Calculated properties

formula; space group; system; functional; remark; result
H2 adsorbed on Si-terminated MnP-type RhSi(011) (axes b < a < c) precovered with 12.6 Si per nm²; -; 1.58 nm² cell; rev-vdW-DF2; "this method missed its lab check on clean surfaces; the search may have missed a lower arrangement of the layer"; "adsorption energy (negative if bound) -0.07 eV; change in adsorption energy from the clean surface (positive if weaker) -0.02 eV"
ethanethiol on the clean Au(111) surface; -; undissociated, 0.86 molecules/nm²; r2SCAN+rVV10; the real surface's reconstruction is left out; "net Bader charge on the adsorbate 0.22 e; work function change on adsorption -0.89 eV"
pristine Cu(110); -; "Si atom (in C3H9Si; bonded to 3 C, and to 2 Cu of the surface) of the adsorbed product of the step SiMe3(NMe2) → SiMe3* + NMe2*, adsorbed at a surface density of 0.93 × 10¹⁴ per cm²"; r2SCAN ΔSCF on r2SCAN+rVV10 geometries; "not checked against measurements; the product may have lower forms"; "core-level Si 2p3/2 binding-energy shift (relative to Si bonded to N and 3 C in gaseous SiMe3(NMe2), after adding the adsorbate-free surface's work function) -2.02 eV; initial-state part of the Si 2p3/2 shift (relative to Si bonded to N and 3 C in gaseous SiMe3(NMe2), after adding the adsorbate-free surface's work function) 0.75 eV; final-state (screening) part of the Si 2p3/2 shift (relative to Si bonded to N and 3 C in gaseous SiMe3(NMe2), after adding the adsorbate-free surface's work function) -2.77 eV"
MoP (molybdenum phosphide); #187; vacancy-assisted rhodium migration, Mo-site substitutional–vacancy pair, vacancy also on the Mo site; RPBE on r2SCAN geometries; the same calculation in r2SCAN missed its lab check; activation energy of diffusion at a fixed vacancy concentration 3.43 eV